{"compound": "Cu", "space_group": "Fm-3m", "system": "Ni-N pair (Ni on Cu's site and interstitial N), 108-site supercell, 1.80 Å apart, sharing 4 host neighbours, N beside 5 Cu", "method": "RPBE on rescaled r2SCAN geometries", "remark": "not checked against measurements", "binding energy (positive for attraction) [eV]": 0.329}
{"compound": "one Ga atom on free-standing pristine monolayer 1T-PtSe2", "method": "RPBE on r2SCAN+rVV10 geometries", "remark": "the same calculation in r2SCAN+rVV10 missed its lab check; may not be converged; at its deepest site the atom has taken the place of one Pt, which it pushed off", "depth of the deepest binding site below the free-atom energy (positive if bound) [eV]": 1.93}
{"compound": "Mo (molybdenum)", "space_group": "#229", "system": "substitutional-interstitial Mn-H pair (Mn on the Mo site), 108-site supercell", "method": "RPBE on rescaled r2SCAN geometries", "remark": "not checked against measurements; the functionals find different magnetic states", "Eb of the most stable configuration found (Eb > 0 for attraction) [eV]": 0.264}
{"compound": "Ru", "space_group": "P63/mmc", "system": "Cl-N pair (Cl off-centre on a vacant Ru site and interstitial N), 96-site supercell, 2.50 Å apart, sharing no host neighbours, Cl beside 3 Ru, N beside 5 Ru", "method": "PBEsol on rescaled r2SCAN geometries", "remark": "not checked against measurements; may include binding to the vacancy beside Cl; the interaction reaches far, so further shells and periodic images may matter", "binding energy (positive for attraction) [eV]": 1.040}
{"compound": "NiSi (nickel monosilicide)", "space_group": "#62", "system": "O–O complex, with each O sitting off-centre in its own Ni vacancy,, MnP type structure, 96-site supercell, 2.24 Å apart, on lattice sites 3.85 Å apart, sharing 2 host neighbours, each O beside 3 Si", "method": "RPBE on rescaled r2SCAN geometries", "remark": "not checked against measurements; may include binding to the vacancy beside O", "binding energy (positive for attraction) [eV]": 0.457}
{"compound": "one Cl atom on free-standing monolayer H-phase WSe2 with the closest cross-face pair of Se vacancies", "method": "rev-vdW-DF2 on r2SCAN+rVV10 geometries", "remark": "barely checked against measurements", "E(host) + E(free atom) − E(host + atom) at the lowest-energy site [eV]": 3.22, "adsorption energy referenced to ½ Cl2, at the deepest site [eV]": -1.80, "ΔE vs a pristine-sheet adatom (deepest site) [eV]": -2.06}
{"compound": "single Sr atom on free-standing monolayer 1H-WS2 with a V_WS3 vacancy complex (one W and three neighbouring S, cut from the upper face)", "method": "RPBE on r2SCAN+rVV10 geometries", "remark": "the same calculation in r2SCAN+rVV10 missed its lab check", "depth of the deepest binding site below the free-atom energy (positive if bound) [eV]": 3.16, "saddle-point energy for permeation relative to the free atom [eV]": -1.11, "ΔE at the most stable site, relative to an adatom on the defect-free sheet [eV]": -2.93, "energy at the through-sheet saddle point with respect to an adatom on the defect-free sheet [eV]": -0.88}
{"compound": "single Sc atom on suspended single-layer 1T-HfS2 with one V_S in the top face", "method": "RPBE on r2SCAN+rVV10 geometries", "remark": "the same calculation in r2SCAN+rVV10 missed its lab check; a site away from the opening is lower", "depth of the deepest binding site below the free-atom energy (positive if bound) [eV]": 3.70, "ΔE at the most stable site, relative to an adatom on the defect-free sheet [eV]": 0.11}
{"compound": "Al (aluminium)", "space_group": "#225", "system": "Mn_Al–Ti_Al defect pair, 108-site supercell, 4.91 Å apart, on lattice sites 4.88 Å apart, sharing 2 host neighbours, antiparallel moments", "method": "PBEsol on rescaled r2SCAN geometries", "remark": "the same calculation in r2SCAN missed its lab check on indium's pairs in Cu and Ag; may not be converged with the k-mesh", "binding energy (positive for attraction) [eV]": 0.064}
{"compound": "one Sn atom on free-standing monolayer 1H-MoTe2 with one Te vacancy in the upper face", "method": "HSE06+rVV10 on r2SCAN+rVV10 geometries", "remark": "the same calculation in r2SCAN+rVV10 missed its lab check", "depth of the deepest binding site below the free-atom energy (positive if bound) [eV]": 4.32, "saddle-point energy for permeation relative to the free atom [eV]": 0.02, "ΔE at the most stable site, relative to an adatom on the defect-free sheet [eV]": -3.09, "energy at the through-sheet saddle point with respect to an adatom on the defect-free sheet [eV]": 1.25}
{"compound": "one Re atom on a free-standing octahedral (1T) TiS2 monolayer missing one S atom from the upper face and a nearest S atom from the lower face", "method": "HSE06+rVV10 on r2SCAN+rVV10 geometries", "remark": "the same calculation in r2SCAN+rVV10 missed its lab check; includes a lasting relaxation of the sheet; the empty opening is metastable; a lower state that displaces an atom of the sheet isn't counted", "depth of the deepest binding site below the free-atom energy (positive if bound) [eV]": 4.91, "ΔE at the most stable site, relative to an adatom on the defect-free sheet [eV]": -0.62}
{"compound": "single Zn atom on suspended single-layer 1T-TiS2 with one V_S in the top face", "method": "rev-vdW-DF2 on r2SCAN+rVV10 geometries", "remark": "the same calculation in r2SCAN+rVV10 missed its lab check", "depth of the deepest binding site below the free-atom energy (positive if bound) [eV]": 0.91, "saddle-point energy for permeation relative to the free atom [eV]": 0.93, "ΔE at the most stable site, relative to an adatom on the defect-free sheet [eV]": -0.28, "energy at the through-sheet saddle point with respect to an adatom on the defect-free sheet [eV]": 1.56}
{"compound": "Co (cobalt metal)", "space_group": "#225", "system": "substitutional-interstitial Cu-O pair (Cu on the Co site), 108-site supercell", "method": "RPBE on rescaled r2SCAN geometries", "remark": "not checked against measurements", "Eb of the most stable configuration found (Eb > 0 for attraction) [eV]": 0.072}
{"compound": "one H atom on free-standing monolayer h-BN with a four-atom hole (one N and its three neighbours) whose 6 rim atoms each carry one H", "method": "rev-vdW-DF2 on r2SCAN+rVV10 geometries", "remark": "barely checked against measurements", "E(host) + E(free atom) − E(host + atom) at the lowest-energy site [eV]": 0.11, "adsorption energy referenced to ½ H2, at the deepest site [eV]": 2.31, "ΔE vs a pristine-sheet adatom (deepest site) [eV]": -0.03}
{"compound": "atomic fluorine (one atom) on a freestanding monolayer h-BN nanosheet with a single N-site vacancy", "system": "the relaxed defect's two sides differ, and one is called the upper", "method": "r2SCAN+rVV10", "remark": "barely checked against measurements", "E(host) + E(free atom) − E(host + atom) at the lowest-energy site [eV]": 6.62, "adsorption energy referenced to ½ F2, at the deepest site [eV]": -5.78, "ΔE vs a pristine-sheet adatom (deepest site) [eV]": -5.00}
{"compound": "single Cd atom on freestanding 1H-MoSe2 monolayer with two adjacent Se column vacancies (four Se atoms missing)", "method": "r2SCAN+rVV10", "remark": "this method missed its lab check", "depth of the deepest binding site below the free-atom energy (positive if bound) [eV]": 1.19, "saddle-point energy for permeation relative to the free atom [eV]": -0.24, "adsorption energy at the most stable site relative to bulk Cd, negative if more stable than the bulk [eV]": 0.14, "transition-state energy for passing through the sheet, relative to bulk Cd [eV]": 1.09, "ΔE at the most stable site, relative to an adatom on the defect-free sheet [eV]": -0.94, "energy at the through-sheet saddle point with respect to an adatom on the defect-free sheet [eV]": 0.01}
{"compound": "lone In atom on free-standing graphene with a single C vacancy, strained by +2% biaxially", "method": "rev-vdW-DF2 on r2SCAN+rVV10 geometries", "remark": "the same calculation in r2SCAN+rVV10 missed its lab check", "depth of the deepest binding site below the free-atom energy (positive if bound) [eV]": 2.77, "saddle-point energy for permeation relative to the free atom [eV]": 0.25, "ΔE at the most stable site, relative to an adatom on the defect-free sheet [eV]": -1.65, "energy at the through-sheet saddle point with respect to an adatom on the defect-free sheet [eV]": 1.37}
{"compound": "one Ga atom on free-standing monolayer 1H-WS2 with two neighbouring empty S columns", "method": "r2SCAN+rVV10", "remark": "this method missed its lab check", "depth of the deepest binding site below the free-atom energy (positive if bound) [eV]": 2.63, "saddle-point energy for permeation relative to the free atom [eV]": -0.84, "adsorption energy at the most stable site relative to bulk Ga, negative if more stable than the bulk [eV]": 0.40, "transition-state energy for passing through the sheet, relative to bulk Ga [eV]": 2.19, "ΔE at the most stable site, relative to an adatom on the defect-free sheet [eV]": -1.67, "energy at the through-sheet saddle point with respect to an adatom on the defect-free sheet [eV]": 0.12}
{"compound": "one Ca atom on a free-standing octahedral (1T) PtSe2 monolayer missing one Se atom from the upper face and a nearest Se atom from the lower face", "method": "HSE06+rVV10 on r2SCAN+rVV10 geometries", "remark": "the same calculation in r2SCAN+rVV10 missed its lab check", "depth of the deepest binding site below the free-atom energy (positive if bound) [eV]": 4.87, "saddle-point energy for permeation relative to the free atom [eV]": -3.63, "ΔE at the most stable site, relative to an adatom on the defect-free sheet [eV]": -2.18, "energy at the through-sheet saddle point with respect to an adatom on the defect-free sheet [eV]": -0.94}
{"compound": "one Zr atom on free-standing monolayer InSe with one Se vacancy in the upper face", "method": "r2SCAN+rVV10", "remark": "this method missed its lab check", "depth of the deepest binding site below the free-atom energy (positive if bound) [eV]": 5.31, "saddle-point energy for permeation relative to the free atom [eV]": -3.57, "adsorption energy at the most stable site relative to bulk Zr, negative if more stable than the bulk [eV]": 0.65, "transition-state energy for passing through the sheet, relative to bulk Zr [eV]": 2.39, "ΔE at the most stable site, relative to an adatom on the defect-free sheet [eV]": -3.46, "energy at the through-sheet saddle point with respect to an adatom on the defect-free sheet [eV]": -1.72}
{"compound": "graphene (free-standing) with a six-atom, single-ring vacancy, plus one S atom", "method": "r2SCAN+rVV10", "remark": "barely checked against measurements", "E(host) + E(free atom) − E(host + atom) at the lowest-energy site [eV]": 7.32, "ΔE vs a pristine-sheet adatom (deepest site) [eV]": -6.75}
{"compound": "CuAl2 (copper dialuminide)", "space_group": "#140", "system": "substitutional-interstitial Mn-N pair (Mn on the Cu site), θ phase structure, 96-site supercell, 3.87 Å apart, sharing 1 host neighbour, N beside 4 Al", "method": "r2SCAN", "remark": "not checked against measurements; the functionals find different magnetic states; may not be converged with the k-mesh", "binding energy (positive for attraction) [eV]": 0.028}
{"compound": "single Mn atom on freestanding 1H-MoSe2 monolayer with two adjacent Se column vacancies (four Se atoms missing)", "method": "rev-vdW-DF2 on r2SCAN+rVV10 geometries", "remark": "the same calculation in r2SCAN+rVV10 missed its lab check", "depth of the deepest binding site below the free-atom energy (positive if bound) [eV]": 3.55, "ΔE at the most stable site, relative to an adatom on the defect-free sheet [eV]": -2.94}
{"compound": "one C atom on free-standing monolayer 1H-MoS2 with two S vacancies, one in each face and as close as they can be", "method": "r2SCAN+rVV10", "remark": "barely checked against measurements", "E(host) + E(free atom) − E(host + atom) at the lowest-energy site [eV]": 8.00}